Simulation summary

With HSE06, we obtain for Sc6Si2Te3Se (space group C2/m) a calculated band gap with SOC of 0.00 eV. Calculations on RbIn(SeO3)2 (space group Pnma, orthorhombic) with r2SCAN yield a second-order elastic constant C44 of 19.0 GPa, a second-order elastic constant C55 of 25.9 GPa and a second-order elastic constant C66 of 23.3 GPa. Calculations on the yttrium aluminum carbide Y3AlC (space group Pm-3m, cubic) with r2SCAN yield a formation energy from the elements of -0.53 eV/atom. Calculations on the rhodium bismuth chloride Rh3Bi12Cl2 (space group Fddd, orthorhombic) with r2SCAN+rVV10 yield a density of states at the Fermi energy including spin-orbit interaction of 0.14 per eV per atom. Calculations on Na2Ag2NpTe4 (space group C2/m) with r2SCAN+rVV10 yield an energy above hull (E_hull) of 20 meV atom⁻¹, a cohesive energy per atom of 3.43 eV/atom, a density ρ of 6.54 g/cc and a formation energy E_f calculated with spin–orbit coupling (SOC) of -0.801 eV/atom. Calculations on intermetallic Sr2Zn4In3Al (space group P-4m2, tetragonal) with r2SCAN yield an imaginary part of the interband dielectric function at 3 eV of 15 and an imaginary part of the interband dielectric function at 5 eV of 4.0. With r2SCAN + spin-orbit coupling, we obtain for MgRu2Sn (space group Fm-3m) a spin magnetisation of 0.12 T. Calculations on the cesium calcium erbium bromide CsCaErBr6 (space group P312, trigonal) with r2SCAN+rVV10 yield a distance between the nearest erbium and bromine atoms of 2.77 Å, a distance between the nearest calcium and bromine atoms of 2.88 Å and a distance between the nearest cesium and bromine atoms of 3.56 Å.